Ga$_3$Sb$_2$P(010) (Imm2, orthorhombic), 6.2-Å-thick slab; r2SCAN meta-GGA; γ$_{surf}$ 0.6 J m-2
Al$_2$NP(11-20) (P3m1, trigonal), 3.5-Å-thick slab; PW91 (remark: doubtful: it includes the strain energy of another functional's geometry); γ$_{surf}$ 0.5 J m-2
BN (F-43m), (110) surface, 7.6 Å film; DFT (PBEsol); γ$_{surf}$ 3.2 J m-2
HfMoSi(010) (Pnma, orthorhombic), 3.5-Å-thick slab; PET-OMat-S (machine-learned potential); γ$_{surf}$ 2.4 J m-2
Cs$_2$S$_3$(100) (Cmc2$_1$, orthorhombic), 11.4-Å-thick slab; DFT (PBEsol); γ$_{surf}$ 0.2 J m-2
MgAl2 (Cmmm), (010) surface, 18.9 Å film; EAM (force field); γ$_{surf}$ 0.7 J m-2
B2 RuAl(110), 6.3-Å-thick slab; DFT (PBE) (remark: doubtful: it includes the strain energy of another functional's geometry); γ$_{surf}$ 2.2 J m-2
NaLiAl$_2$S$_4$(11-20) (P3m1, trigonal), 5.8-Å-thick slab; DFT (PBE); γ$_{surf}$ 0.2 J m-2
AuCuAl$_4$(100) (I422, tetragonal), 12.3-Å-thick slab; PBE+D3 (remark: doubtful: it includes the strain energy of another functional's geometry); γ$_{surf}$ 1.5 J m-2
MgZnO$_2$(100) (Pmn2$_1$, orthorhombic), 6.6-Å-thick slab; PBE+D3(BJ) (remark: doubtful: it includes the strain energy of another functional's geometry); γ$_{surf}$ 1.5 J m-2
ilmenite CdSnO3 (R-3), (11-20) surface, 11.0 Å film; DFT (PBEsol); γ$_{surf}$ 1.2 J m-2
MgSiP$_2$(10-10) (R-3m, rhombohedral), 4.1-Å-thick slab; PET-OMat-S (machine-learned potential); γ$_{surf}$ 0.7 J m-2
M-type LuTaO$_4$(010) (C2/c, monoclinic), 16.3-Å-thick slab; DFT (PBE); γ$_{surf}$ 1.3 J m-2
PtNiGeSi(010) (P2$_1$/m, monoclinic), 3.5-Å-thick slab; r2SCAN meta-GGA (remark: doubtful: it includes the strain energy of another functional's geometry); γ$_{surf}$ 1.2 J m-2
Sc$_2$InAl$_2$N$_5$(100) (C2/m, monoclinic), 8.8-Å-thick slab; DFT (PBEsol); γ$_{surf}$ 2.8 J m-2
L12 Fe$_3$Pt(111), 8.6-Å-thick slab; MACE-MPA-0 (machine-learned potential); γ$_{surf}$ 1.8 J m-2
TiCu$_2$(001) (Cmcm, orthorhombic), 4.4-Å-thick slab; DFT-LDA (remark: doubtful: this method may have relaxed the cell to another structure than the given one); γ$_{surf}$ 2.0 J m-2
ScNbGa$_2$Sb$_2$(010) (Amm2, orthorhombic), 5.9-Å-thick slab; DFT (PBE) (remark: doubtful: it includes the strain energy of another functional's geometry); γ$_{surf}$ 1.0 J m-2
SrZn$_2$N$_2$(11-20) (P-3m1, trigonal), 3.6-Å-thick slab; DFT (PBE); γ$_{surf}$ 0.9 J m-2
TiNiCu(110) (I4mm, tetragonal), 6.6-Å-thick slab; DFT (PBEsol) (remark: doubtful: it includes the strain energy of another functional's geometry); γ$_{surf}$ 2.0 J m-2
CeRuPO (P4/nmm), (100) surface, 8.0 Å film; MACE-MPA-0 (machine-learned potential); γ$_{surf}$ 1.4 J m-2
Zr$_2$CN(11-20) (R-3m, rhombohedral), 6.5-Å-thick slab; r2SCAN meta-GGA (remark: doubtful: it includes the strain energy of another functional's geometry); γ$_{surf}$ 3.2 J m-2
InGaAsSb(11-20) (R3m, rhombohedral), 4.3-Å-thick slab; r2SCAN meta-GGA; γ$_{surf}$ 0.3 J m-2
GeSiN$_2$O(100) (P2$_1$, monoclinic), 19.2-Å-thick slab; DFT (PBE) (remark: doubtful: it includes the strain energy of another functional's geometry); γ$_{surf}$ 1.6 J m-2